First-principles data

compound	symmetry	case	theory	result
LiSc4Se5	I4/m	-	r2SCAN+rVV10	volume per atom 20.0 A^3/atom
BaGe3	I4/mmm, tetragonal	-	r2SCAN	volume per atom 24.6 A^3/atom
Ru2Rh	Cmcm	-	LDA	TDDFT reflectance at 58.4 nm 31.6 %; TDDFT reflectance at 30.4 nm 0.99 %; TDDFT absorption depth at 58.4 nm 3.8 nm; TDDFT absorption depth at 30.4 nm 17.2 nm
NaBa2Tl9	P4/mmm, tetragonal	wavelength: 633, thickness: 10	PBEsol	lowest plasma energy E_p over electric-field directions 3.47 eV; intermediate principal plasma energy normalized to the largest 1; reflectance (633 nm) 81 %; −ε′/ε″ (633 nm) 1.62; CIELAB lightness 91; redness (a*) -1
BrF3	P212121	-	r2SCAN+rVV10	mass per unit volume 3.53 g/cm^3; cohesive energy 1.98 eV atom⁻¹
YAu2Si2	I4/mmm, tetragonal	-	r2SCAN	ω_max(Γ) without LO-TO splitting 481 cm^-1; lowest optical phonon frequency 48 cm^-1; vibrational frequency of yttrium moving in phase with its own copies 108 cm^-1
As2O3 (arsenic(III) oxide)	Cc, monoclinic	gap: G0W0	the Bethe-Salpeter equation (on r2SCAN's bands, from G0W0's gap)	calculated lowest dipole-allowed excitonic transition energy (using the G_0W_0 gap) 5.42 eV
chlorate of potash phase I	-	-	HSE06	net spin moment 0.00 μB/atom